First-principles data

At the r²SCAN level, K3AlGa2O6 [C2/m] (remark: doubtful) shows a harmonic mean of the directional hole effective masses of 1.673 mₑ.
According to BLYP, AcK$_{2}$S$_{4}$Sb [No. 10] (remark: doubtful) has a harmonic mean of the directional hole effective masses of 1.246 mₑ.
At the GGA-PBEsol level, LiCuHgSnS4 [I-4] shows a harmonic mean of the directional hole effective masses of 0.273 mₑ, a Hill-averaged shear modulus G$_{H}$ of 19.89 GPa, a Young's modulus E in the Hill approximation of 53.09 GPa, an elastic tensor component C$_{11}$ of 71.36 GPa and an elastic tensor component C$_{12}$ of 47.05 GPa.
According to HSE, Ba$_{2}$NbO$_{6}$Tl [No. 87] (remark: doubtful) has a harmonic mean of the directional hole effective masses of 0.687 mₑ.
According to GLLB-SC, MgO$_{2}$Zn [No. 160] ((0001) plane strained biaxially by -1%) (remark: doubtful) has a harmonic mean of the directional hole effective masses of 0.957 mₑ.
At the r2SCAN+D3(BJ) level, CdInGaSe2Te2 [C2] shows a harmonic mean of the directional hole effective masses of 0.281 mₑ and a Γ-point frequency of the computational cell's topmost phonon branch of 239.8 cm-1.
At the r2SCAN+D3(BJ)-ATM level, Cs$_{2}$MgNa$_{2}$O$_{4}$Zn [No. 5] (remark: doubtful) shows a harmonic mean of the directional hole effective masses of 2.126 mₑ.
According to GGA-PBEsol, AgF$_{8}$ScSr$_{2}$ [No. 139] (remark: doubtful) has a harmonic mean of the directional hole effective masses of 5.794 mₑ.
According to GGA-PBEsol, Cs$_{2}$F$_{2}$H$_{4}$K$_{3}$Na [No. 5] (remark: doubtful) has a harmonic mean of the directional hole effective masses of 1.980 mₑ.
According to GGA-PBEsol, GeMgO$_{6}$Y$_{2}$ [No. 148] (remark: doubtful) has a harmonic mean of the directional hole effective masses of 1.114 mₑ.
At the r²SCAN level, Pb$_{2}$Pt$_{3}$SiTi$_{3}$ [No. 156] shows a harmonic mean of the directional hole effective masses of 0.668 mₑ.
According to DFT-LDA, KLaTi2O6 [C2/m] (remark: doubtful) has a harmonic mean of the directional hole effective masses of 2.653 mₑ.
At the DFT-LDA level, AgS$_{2}$Sc [No. 156] shows a harmonic mean of the directional hole effective masses of 0.417 mₑ.
At the HISS+SOC level, AlF$_{4}$Ga$_{3}$O$_{4}$ [No. 187] shows a harmonic mean of the directional hole effective masses of 2.199 mₑ.
At the GGA-PBEsol level, BaSrScSbO6 [Cm] (remark: doubtful) shows a harmonic mean of the directional hole effective masses of 1.675 mₑ.
At the rVV10 level, Hf$_{3}$Se$_{8}$Ti [No. 1] (remark: doubtful: the gap is so narrow that the bands may be inverted) shows a harmonic mean of the directional hole effective masses of 0.304 mₑ.
At the PBEsol+D3 level, Au$_{3}$Bi$_{2}$CsRb$_{2}$ [No. 166] shows a harmonic mean of the directional hole effective masses of 0.361 mₑ.
At the r2SCAN+rVV10 level, Bi$_{2}$Ge$_{2}$S$_{5}$ [No. 164] shows a harmonic mean of the directional hole effective masses of 0.371 mₑ.
According to DFT-LDA, CaPb$_{2}$Te$_{3}$ [No. 71] has a harmonic mean of the directional hole effective masses of 0.153 mₑ.
At the GFN1-xTB (tight binding) level, Ag$_{4}$BrI$_{3}$ [No. 121] shows a harmonic mean of the directional hole effective masses of 0.746 mₑ, a Hill-averaged shear modulus G$_{H}$ of 8.37 GPa, a Young's modulus E in the Hill approximation of 23.49 GPa, an elastic tensor component C$_{11}$ of 47.56 GPa and an elastic tensor component C$_{12}$ of 36.94 GPa.
At the GGA-PBEsol level, AsO$_{3}$Y [No. 160] shows a harmonic mean of the directional hole effective masses of 2.272 mₑ, a Hill-averaged shear modulus G$_{H}$ of 21.31 GPa, a Young's modulus E in the Hill approximation of 58.27 GPa, a Γ-point frequency of the computational cell's topmost phonon branch of 755.8 cm-1, a ν (Hill average) of 0.367 and a longitudinal wave velocity of the polycrystalline aggregate of 4.974 km/s.
At the GGA-PBEsol level, Ba2Se5S [C2] shows a harmonic mean of the directional hole effective masses of 0.498 mₑ and a Γ-point frequency of the computational cell's topmost phonon branch of 361.8 cm-1.
According to r²SCAN, In$_{2}$O$_{6}$SnZn [No. 148] has a harmonic mean of the directional hole effective masses of 1.559 mₑ.
At the HSE level, Al$_{2}$MgSe$_{4}$ [No. 82] (remark: doubtful) shows a harmonic mean of the directional hole effective masses of 1.029 mₑ.
According to OFR2, S1 Se1 Te2 Zn4 [Amm2] has a harmonic mean of the directional hole effective masses of 0.248 mₑ.
According to SOGGA, Hf$_{2}$O$_{8}$PbSn [No. 5] has a harmonic mean of the directional hole effective masses of 2.453 mₑ.
According to PBEsol+U, Mg2HgZnTe4 [I-42m] has a harmonic mean of the directional hole effective masses of 0.235 mₑ.
At the GLLB-SC level, Ca$_{2}$MgSe$_{3}$ [No. 164] shows a harmonic mean of the directional hole effective masses of 0.515 mₑ.
At the GGA-PBEsol level, AsB$_{4}$P$_{2}$Sb [No. 160] (remark: doubtful: the gap is so narrow that the bands may be inverted) shows a harmonic mean of the directional hole effective masses of 0.301 mₑ.
According to r²SCAN, Al$_{2}$As$_{3}$Ga$_{4}$P$_{3}$ [No. 156] has a harmonic mean of the directional hole effective masses of 0.266 mₑ.
According to optB88-vdW, Ca2SnPb3Te6 [C2] has a harmonic mean of the directional hole effective masses of 0.151 mₑ.
At the r2SCAN+D3(BJ) level, CsKLuInCl<sub>6</sub> [R3] (remark: doubtful) shows a harmonic mean of the directional hole effective masses of 1.069 mₑ.